We ran HSE on monoclinic La2YCu3O6 (C2/m) (+3% biaxial strain in the (001) plane, other dimensions held) and found that its computed energy band gap is 3.9 eV.